compound, case, method, remark, result
Cl-terminated Si₀.₅Ge₀.₅(100)-(2×1) surface with one Cl per dimer atom, "etch step (*Si)2GeCl2 + Cl(g) → (*Si)GeCl3 + *Si• (Cl• breaking the Ge-Si back bond, from the Ge side; once the site has reacted with 1 Cl2), at a site where one Ge atom starts bonded to Cl at 2.14, Cl at 2.24, Si at 2.37, Si at 2.46 Å, 1.22 nm² cell", r2SCAN+rVV10, includes the strain of a crowded layer; one random arrangement of the alloy; the path was followed in a higher electronic state, length of the newly formed Ge-Cl bond in the product 2.16 Å
SiO₂(101) surface in the α-cristobalite phase with a silanol number of 4.9 OH/nm² (single silanols), "etch step (*O)3GeF + HCl(g) → (*O)2GeClF + *OH (HCl breaking the Ge-O back bond; Ge in place of the reacting Si atom), 1.63 nm² cell", r2SCAN+rVV10, -, length of the newly formed Ge–Cl bond in the product 2.11 Å; length of the newly formed O–H bond in the product 0.97 Å
(2×1)-reconstructed Ge(100) carrying one Cl on every dimer atom, "etch step (*Ge)GeCl3 → *GeCl + GeCl2(g) (GeCl2 leaving; once the site has reacted with 2 HCl), 1.28 nm² cell", r2SCAN+rVV10, includes the strain of a crowded layer, length of the newly formed Ge-Cl bond in the product 2.20 Å